Compound; Space group; Case; Theory; Remark; Specific surface energy [J/m2]
Pd7InSb2As2; C2/m; (001) surface, 15.1 Å film; DFT-PBEsol; -; 1.3
LaBa4O5(100) surface; I4, tetragonal; 17.1 Å thick; WC; doubtful: it includes the strain energy of another functional's geometry; 1.0
VCuRb2S4(010) surface; Fddd, orthorhombic; 13.2 Å thick; DFT-PBEsol; -; 0.3
V2Ti2O7; P-1; (010) surface, 15.0 Å film; SCAN+rVV10; doubtful: it includes the strain energy of another functional's geometry; 1.2
BaAgZn2; R3m; (11-20) surface, 9.0 Å film; DFT-PBEsol; -; 0.8
HgLi2SiSe4(100) surface; I-42m, tetragonal; 8.6 Å thick; SevenNet-0 (machine-learned potential); -; 0.3
Sn3PdBa(100) surface; I4mm, tetragonal; 7.3 Å thick; PET-OMat-S (machine-learned potential); -; 0.5
Co3La3Sb(0001) surface; P6_3/m, hexagonal; 10.6 Å thick; DFT-PBEsol; -; 1.1